When an F atom (bonded to Mg of the surface; accepting an H bond from O) of reacted HF (split into F (on Mg) and H (on O)) on bare MgO(100) (coverage 0.71 per nm²) is calculated with r2SCAN+rVV10 (remark: other products may be lower), the adsorbate–substrate bond distance d(F–Mg) is 1.94 angstrom, the accepted H-bond length (H···acceptor, O donor) is 1.39 angstrom and the perpendicular height above the outermost heavy atom of the adsorbate-free substrate is 1.9 angstrom.